Simulation summary

Sb2Te3, recoiling Te atom, tetradymite structure, bonded to 3 Sb, 140-atom cell at 0 K, at r2SCAN+rVV10's lattice, kicked along [0.68 -1 0.32 0.05], 28° from pointing at a bonded neighbour, on a line that passes 1.2 Å from the Te atom 4.1 Å ahead, one trajectory after a recoil of 18.8 eV
functional: r2SCAN molecular dynamics
number of surviving Sb vacancies: 0.00
number of surviving Te vacancies: 1
final N_int + N_off-site + N_antisite: 2
number of atoms relocated to another lattice site of their own species: 1
final displacement of the primary knock-on atom: 4.0 angstrom